Compound & Space group & Method & Atomic volume [A^3/atom] \\
\hline
rhombohedral Zn$_{16}$PtY$_2$ & R3m, rhombohedral & r2SCAN+rVV10 & 15.3 \\
LiBa2Fe2N3 & C2/c & r²SCAN & 17.2 \\